We ran r²SCAN on InGa2As3 (P-4m2, no. 115) and found that its a is 4.102 Å and its c-axis lattice parameter is 17.53 Å.
We ran PET-OMat-S (machine-learned potential) on AuAg4Al (Cmmm, no. 65) and found that its lowest ω_opt(Γ) (< 0 if imaginary) is 61.85 1/cm.
When the (100) surface of CaZrP (P4/nmm) (10.2 Å film) is calculated with HSE06, the electron work function is 3.46 eV.
We ran r²SCAN on HfZrFe2Cu (Cc) and found that its volume is 15.2 Å^3/atom.
We ran r²SCAN on K2ZnO2 (Ibam) and found that its a is 5.952 Å, its unit-cell edge length b is 10.44 Å and its c-axis lattice parameter is 5.373 Å.
When Mn incorporated on the B sublattice in cubic boron arsenide (1 in 27) is calculated with HSE12, the calculated largest energy gap near the Fermi level is 1.003 eV, the calculated E_LUMO − E_HOMO is 0.000 eV, the net μ_spin per cell is 3.999 Bohr magnetons and the highest spin magnetic moment among all atomic sites is 3.988 Bohr magnetons. Measurements on undoped BAs (cubic, F-43m) find a band gap of 1.81 eV.
We ran MS1 on a (010)-oriented surface of Ba2ThAg2Se5 (C2/m, no. 12) (4.3 Å film) and found that its E_vac − E_CBM is 2.60 eV.
When BaSrAgCuO4 (Pmmm, no. 47) is calculated with LDA+U, the DOS near EF (about ±0.4 eV) is 0.205 states/eV per atom.
When a neutral Ge vacancy in Zr8Ge2C3N3 (P-3m1) (48-atom cell, from the pure elements) is calculated with PET-OMAD-S (machine-learned potential), the formation energy is 2.39 eV.
When a (100)-oriented surface of GaB2P3 (Imm2, no. 44) (8.4 Å film) is calculated with r²SCAN, the ionization potential is 5.68 eV.
When Ba2MgBi2 (Ibam, no. 72) is calculated with PET-MAD-S 1.6 (machine-learned potential) (remark: without LO-TO splitting), the ω_max(Γ) is 246 1/cm.
We ran r²SCAN on Bi incorporated on the Sb sublattice (next to 3 Hf and 2 Mo) in HfMoSb4 (Cm, no. 8) (1 in 32) and found that its a is 10.32 Å, its unit-cell edge length b is 3.674 Å, its c-axis lattice parameter is 8.442 Å, its average nearest-neighbor distance at the 5-coordinate dopant site is 2.992 Å and its volume change per atom is 0.237 %.